DFT results

Formula  Symmetry  Functional  Energy of exfoliation [meV Å⁻²]
rhombohedral Ca2 N2 Zr1  R-3m  r2SCAN+rVV10  104.5
rhombohedral Al4 As2 O11  R32  r2SCAN+D4  31.3